Simulation summary

formula; case; theory; remark; VBM depth below vacuum [eV]
PtPdSe2S2; atomically thin sheet, uniaxial strain of +1.5% parallel to the shortest primitive vector, no Poisson relaxation; PBE; doubtful; 5.71
ScSnSbS4; atomically thin sheet; HSE06; doubtful; 5.32